Crystal, Symmetry, Case, Functional, Remark, Surface energy [J m⁻²], observed
LiAg3Pd2H4, Amm2, "(010) surface, 6.9 Å film", r²SCAN, doubtful: it includes the strain energy of another functional's geometry, 0.65, -
corundum-type indium oxide, -, "(0001)-oriented surface, 4.9 Å film", PBE+D3, doubtful: it includes the strain energy of another functional's geometry, 1.39, -
B1 indium nitride, -, "(001)-oriented surface, 9.3 Å film", GGA-PBEsol, -, 0.92, -
ScAlN2, P4/mmm, "(110) surface, 6.5 Å film", rev-vdW-DF2, doubtful: it includes the strain energy of another functional's geometry, 1.32, -
ZrTaC2, "P4/mmm, #123", "(110)-oriented surface, 6.9 Å film", PW91, doubtful: it includes the strain energy of another functional's geometry, 1.41, -
HfSnO4, "Cmmm, #65", "(100)-oriented surface, 6.7 Å film", GGA-PBEsol, doubtful: it includes the strain energy of another functional's geometry, 0.91, -
IrNiSi2, "Pmn21, #31", "(100)-oriented surface, 7.0 Å film", RPBE, doubtful: it includes the strain energy of another functional's geometry, 1.84, -
cinnabar-type HgSe, P3121, "(10-10) surface, 13.5 Å film", GGA-PBE, doubtful: it includes the strain energy of another functional's geometry, 0.20, -
In2CO, "R3m, #160", "(11-20)-oriented surface, 7.4 Å film", GGA-PBE, -, 0.87, -
Sr2Cu6P5, "I4/mmm, #139", "(101)-oriented surface, 4.1 Å film", r2SCAN+D4+SOC, doubtful: it includes the strain energy of another functional's geometry, 1.05, -
fluorite-type nickel disilicide, -, "(111)-oriented surface, 6.2 Å film", GGA-PBE, doubtful: it includes the strain energy of another functional's geometry, 1.07, -
Sc3In2N5, C2/m, "(100) surface, 4.6 Å film", r²SCAN, -, 2.57, -
copper (Cu), "Fm-3m, #225", "(311)-oriented surface, 4.3 Å film", EAM (force field), -, 1.40, "Cu (fcc, Fm-3m): mean surface energy 1.75 J/m²"
CoFe, "Pm-3m, #221", "(110)-oriented surface, 11.6 Å film", PET-OMat-S (machine-learned potential), -, 2.31, -
NiAuSn2, P-3m1, "(10-10) surface, 10.9 Å film", GGA-PBE, -, 0.76, -
ordered Mg0.8Zn0.2S, "C2/m, #12", "(100)-oriented surface, 15.9 Å film", GGA-PBE, -, 1.08, -